First-principles data

SrSnF6 (Fm-3m) | r2SCAN with spin–orbit coupling | r2SCAN gap with the coupling: 6.70 eV
Rb2NaGaSb2 (Ibam) | r2SCAN with spin–orbit coupling | r2SCAN gap with the coupling: 0.87 eV
C20H20S4Sn (I-4) | r2SCAN with spin–orbit coupling | r2SCAN gap with the coupling: 3.89 eV
BaPdO3 (P63mc) | r2SCAN with spin–orbit coupling | r2SCAN gap with the coupling: 1.93 eV
C10H16Li4N2O10 (P-1) | r2SCAN with spin–orbit coupling | r2SCAN gap with the coupling: 4.87 eV
La6BO6N3 (Cmcm) | r2SCAN with spin–orbit coupling | r2SCAN gap with the coupling: 1.37 eV
AgSiF5 (C2/c) | r2SCAN with spin–orbit coupling | r2SCAN gap with the coupling: 3.59 eV
C4H4N8O2 (P21/c) | r2SCAN with spin–orbit coupling | r2SCAN gap with the coupling: 2.38 eV
NbBr3 (P-1) | r2SCAN with spin–orbit coupling | r2SCAN gap with the coupling: 0.40 eV
Rb2Tl3Br5 (C2/m) | r2SCAN with spin–orbit coupling | r2SCAN gap with the coupling: 2.71 eV
CH3NH3C4H5O6 (P1) | r2SCAN with spin–orbit coupling | r2SCAN gap with the coupling: 4.80 eV
Li4PN3 (Cc) | r2SCAN with spin–orbit coupling | r2SCAN gap with the coupling: 2.62 eV